Simulation summary

monoclinic HfO2 in P2_1/c, P on the Hf site, charge -1; r2SCAN meta-GGA; Bader atomic charge at a single O site (distance to defect centre: 4.8 Å) -1.29 e
alpha-Al2O3, P on the Al site, charge -2; r2SCAN meta-GGA; O Bader charge (mean of 3 atoms, 1.9 Å from defect centre) -1.58 e; Bader atomic charge at a single Al site (distance to defect centre: 2.5 Å) 2.46 e; O Bader charge (mean of 6 atoms, 2.8 Å from defect centre) -1.66 e; Al Bader charge (mean of 5 atoms, 3.0 Å from defect centre) 2.51 e; Bader atomic charge at a single Al site (distance to defect centre: 3.3 Å) 2.52 e; O Bader charge (mean of 3 atoms, 4.6 Å from defect centre) -1.66 e
OH-terminated α-cristobalite SiO2(101) bearing 4.9 single Si–OH groups per square nanometer, O atom (in Cl3H2HfO3Sn; bonded to H, Sn and Hf) of the adsorbed product of the step Sn-O-H* + HfCl4 → Sn-O-HfCl3* + HCl (earlier: SnCl4 binds at O-H and loses Cl as HCl, then H2O replaces the grafted group's Cl with OH, releasing HCl (three times)), coverage 0.61 per nm²; r²SCAN on r²SCAN+rVV10 geometries (remark: the product may have lower forms); ground-state partial charge on O from Bader analysis -1.32 e; Bader charge on O in the core-hole state, including the charge of the hole -0.96 e; adsorbate Bader electron gain in the core-hole state (overstates charge transfer) 0.13
hydroxylated m-ZrO2(-111) at a bridging OH coverage of 4.5 nm⁻², surface O atom (bonded to Zr, and to Hf of the adsorbate; accepting an H bond from O; 0.4 Å above the adsorbate-free surface's top heavy atom) beside the adsorbed product of the step O-H* + Hf(NEtMe)4 → O-Hf(NEtMe)3* + HNEtMe, coverage 0.75 per nm²; r²SCAN on r²SCAN+rVV10 geometries (remark: the product may have lower forms); ground-state partial charge on O from Bader analysis -1.23 e; Bader charge on O in the core-hole state, including the charge of the hole -0.75 e
clean (111) surface of copper, O atom (bonded to C; one of 4 alike) of intact adsorbed W(CO)6, coverage 1.14 per nm²; r²SCAN on r²SCAN+rVV10 geometries (remark: at best metastable, as a reacted form is lower); ground-state partial charge on O from Bader analysis -1.12 e; spread of the O 1s initial-state shifts across like atoms (highest minus lowest) 0.07 eV
bixbyite In2O3, defect pair of the H interstitial and C on the O site, charge +1; r2SCAN meta-GGA; Bader atomic charge at a single O site (distance to defect centre: 3.1 Å) -1.28 e; O Bader charge (mean of 2 atoms, 3.3 Å from defect centre) -1.28 e; O Bader charge (mean of 2 atoms, 3.4 Å from defect centre) -1.27 e; Bader atomic charge at a single In site (distance to defect centre: 3.4 Å) 1.94 e; Bader atomic charge at a single O site (distance to defect centre: 4.0 Å) -1.27 e; Bader atomic charge at a single In site (distance to defect centre: 4.5 Å) 1.90 e
wurtzite ZnO in P63mc, In on Zn's site next to a vacancy of Zn, charge -1, atom: O with 2 Zn at 1.91 Å and 1 In at 1.99 Å, 2.0 Å from the defect; r2SCAN meta-GGA; ground-state q_Bader(O) -1.23 e; shift in the QTAIM atomic charge of O from its value in the defect-free crystal 0.04 e
ZrHfO4 in Pc, defect pair of an O vacancy and Mg on the Hf site, polar orthorhombic phase, Hf and Zr in alternate (001) planes, charge -2, on the O site with 2 Hf at 2.13 to 2.25 Å and 2 Zr at 2.13 to 2.26 Å; r2SCAN meta-GGA (remark: the vacancy's electrons may be shared out unevenly); Bader atomic charge at a single O site (distance to defect centre: 1.9 Å) -1.39 e; O Bader charge (mean of 2 atoms, 2.1 Å from defect centre) -1.38 e; Bader atomic charge at a single Zr site (distance to defect centre: 2.7 Å) 2.38 e; Bader atomic charge at a single Hf site (distance to defect centre: 2.7 Å) 2.13 e; O Bader charge (mean of 3 atoms, 2.9 Å from defect centre) -1.34 e; Bader atomic charge at a single Zr site (distance to defect centre: 2.9 Å) 2.28 e